Computed values

Ag2Au in I4/mmm / DFT (r2SCAN) / 4d-projected local density of states at the Fermi level per eV per silver atom: 0.039 / 5d-projected local density of states at the Fermi level per eV per gold atom: 0.084
Ni5SnS in P4/mmm / DFT (r2SCAN) / 3d-projected local density of states at the Fermi level per eV per nickel atom: 0.67 / 5s-projected local density of states at the Fermi level per eV per tin atom: 0.036 / 5p-projected local density of states at the Fermi level per eV per tin atom: 0.39 / 3p-projected local density of states at the Fermi level per eV per sulfur atom: 0.33
La2Mg2In3 in Cmcm / DFT (r2SCAN) / 5d-projected local density of states at the Fermi level per eV per lanthanum atom: 0.61 / 4f-projected local density of states at the Fermi level per eV per lanthanum atom: 0.056 / 5s-projected local density of states at the Fermi level per eV per indium atom: 0.013 / 5p-projected local density of states at the Fermi level per eV per indium atom: 0.29
HfTi2Si in Cmcm / DFT (r2SCAN) / 5d-projected local density of states at the Fermi level per eV per hafnium atom: 0.73 / 3d-projected local density of states at the Fermi level per eV per titanium atom: 1.15 / 3p-projected local density of states at the Fermi level per eV per silicon atom: 0.13
ScRhSi2 in Pnma / DFT (r2SCAN) / 3d-projected local density of states at the Fermi level per eV per scandium atom: 0.28 / 4d-projected local density of states at the Fermi level per eV per rhodium atom: 0.12 / 3p-projected local density of states at the Fermi level per eV per silicon atom: 0.086
Ni4Pd2Pt in Cmmm / DFT (r2SCAN) / 3d-projected local density of states at the Fermi level per eV per nickel atom: 0.93 / 4d-projected local density of states at the Fermi level per eV per palladium atom: 0.57 / 5d-projected local density of states at the Fermi level per eV per platinum atom: 0.46
ZrPTe in Immm / DFT (r2SCAN) / 4d-projected local density of states at the Fermi level per eV per zirconium atom: 0.085 / 3p-projected local density of states at the Fermi level per eV per phosphorus atom: 0.049 / 5s-projected local density of states at the Fermi level per eV per tellurium atom: 0.001 / 5p-projected local density of states at the Fermi level per eV per tellurium atom: 0.087
Ca2InSn3 in Cmmm / DFT (r2SCAN) / 3d-projected local density of states at the Fermi level per eV per calcium atom: 0.31 / 5s-projected local density of states at the Fermi level per eV per indium atom: 0.13 / 5p-projected local density of states at the Fermi level per eV per indium atom: 0.28 / 5s-projected local density of states at the Fermi level per eV per tin atom: 0.065 / 5p-projected local density of states at the Fermi level per eV per tin atom: 0.42
ordered LaRh2Ge0.5Si1.5 in P-4m2 / DFT (r2SCAN) / 5d-projected local density of states at the Fermi level per eV per lanthanum atom: 0.70 / 4f-projected local density of states at the Fermi level per eV per lanthanum atom: 0.084 / 4d-projected local density of states at the Fermi level per eV per rhodium atom: 0.45 / 4s-projected local density of states at the Fermi level per eV per germanium atom: 0.034 / 4p-projected local density of states at the Fermi level per eV per germanium atom: 0.45 / 3p-projected local density of states at the Fermi level per eV per silicon atom: 0.38
Mo5Fe in Cmmm / DFT (r2SCAN) / 4d-projected local density of states at the Fermi level per eV per molybdenum atom: 0.56 / 3d-projected local density of states at the Fermi level per eV per iron atom: 0.52
TaMo in Cmmm / DFT (r2SCAN) / 5d-projected local density of states at the Fermi level per eV per tantalum atom: 0.66 / 4d-projected local density of states at the Fermi level per eV per molybdenum atom: 0.52
Hf3Pt4 in R-3 / DFT (r2SCAN) / 5d-projected local density of states at the Fermi level per eV per hafnium atom: 0.59 / 5d-projected local density of states at the Fermi level per eV per platinum atom: 0.17